First-principles data

crystal & case & theory & remark & force pulling the AlF back (at 5.09 fs) [eV/Å] & force pulling the AlF back (at 10.61 fs) [eV/Å] & force pulling the AlF back (at 16.87 fs) [eV/Å] & force pulling the AlF back (at 23.86 fs) [eV/Å] & force pulling the AlF back (at 33.2 fs) [eV/Å] & force pulling the AlF back (at 43.93 fs) [eV/Å] \\
\hline
rearranged form of amorphous Al2O3 with F, then modified (O replaced by 2 F: 0.9 per nm²) & recoil ejection of AlF from the surface, single trajectory, E_recoil = 27.5 eV, AlF with its bridging ligands kicked collectively along the outward normal, 3 Al–O + 1 Al–F + 1 F–Al bonds to the surface, Al depth 3.95 Å below the top atom, cell area 1.11 nm², 0 K & r2SCAN molecular dynamics & a learned potential made the glass & 9.10 & 12.69 & 12.09 & 6.38 & 2.90 & 2.11 \\